formula & space group & system & functional & result \\
\hline
tetragonal ordered Na$_{0.4}$Li$_{0.6}$F & I4/mmm, No. 139 & - & GGA-PBE & ΔE$_f$ -2.81 eV/atom \\
Hf5SiN8 & I-4 & - & PET-MAD-S 1.6 (machine-learned potential) & V/N 12.8 Å³ per atom \\
PbMnCl$_2$I$_2$ & - & freestanding sheet, +2.4% biaxial strain in its plane & GGA-PBEsol & ionization energy 5.94 eV \\
trigonal Ga$_4$Al$_2$P$_3$As$_3$ & P3m1, No. 156 & on the lattice of In4Al2P3As3 & GGA-PBE & mean nearest-neighbour distance 2.542 Å; mean Ga-site bond distance (CN = 4) 2.567 Å \\
rhombohedral ordered ZnGa$_{1.5}$Al$_{0.5}$O$_4$ & R$\bar{3}$m, No. 166 & - & HSE06@PBE & theoretical lowest direct band-gap energy E$_{dir}$ 4.743 eV \\
rhombohedral ScGaO$_3$ & R32, No. 155 & +2% biaxial strain in the (0001) plane & GGA-PBE & lattice constant a 5.315 Å; cell parameter along the c axis 13.88 Å; density 4.775 g/cc; mean nearest-neighbour distance 2.039 Å; shortest center-to-vertex distance in the Sc coordination polyhedron 2.064 Å; longest Sc bond length in the first coordination shell 2.243 Å \\
AsTe & Fm-3m & +1% biaxial strain in the (001) plane & GGA-PBEsol & near-Fermi-level density of states (DOS, window half-width ≈ 0.2 eV) 0.534 states/eV per atom; Fermi velocity averaged over the Fermi surface 14.86 10⁵ m/s; E$_{strained}$ − E$_{unstrained}$ 2.506 meV/atom; half-trace of the in-plane stress tensor (compression negative) 1.650 GPa \\
trigonal ordered Sn$_{0.5}$Si$_{0.5}$O$_2$ & P321, No. 150 & - & r²SCAN & theoretical energy gap 3.00 eV \\